Calculated properties

Formula & Symmetry & System & Theory & Remark & Theoretical band gap [eV] & experiment \\
\hline
ordered CsTa0.5Nb0.5O3 & Fm-3m & - & PBE & - & 1.60 & - \\
ordered Zr0.25Ti0.75O2 & C2/m & - & GW (G₀W₀@PBE) & - & 3.37 & - \\
RuMnO4 & Cmmm & - & r2SCAN & doubtful & 0.00 & - \\
ordered In0.5Ga0.5AlO3 & Cm & - & r2SCAN & - & 3.41 & - \\
SeS2 & C2 & - & GW (G₀W₀@PBE) & - & 2.17 & - \\
cubic WO3 & - & (001) plane strained biaxially by +0.5% & GW (G₀W₀@PBE) & - & 1.01 & unstrained WO3 (P21/c): band gap = 2.7 eV \\
ScCoGa5 & P4/mmm & - & r2SCAN & - & 0.00 & - \\
SSnO4 & Cmmm & - & PBEsol & - & 0.00 & - \\
rock-salt CaSe & Fm-3m & - & r2SCAN & - & 2.53 & band gap = 3.85 eV (NaCl structure, 2 K, indirect, X-Gamma) \\
ordered ZnS0.5Se0.5 & R3m & under an applied pressure of 3 GPa & PBEsol & - & 1.57 & - \\
HfMo2C2Si & P3m1 & - & r2SCAN & - & 0.00 & - \\
cubic LaAlO3 & Pm-3m & - & GW (G₀W₀@PBE) & - & 4.68 & LaAlO3 (perovskite): band gap = 5.6 eV (d-state bandgap) \\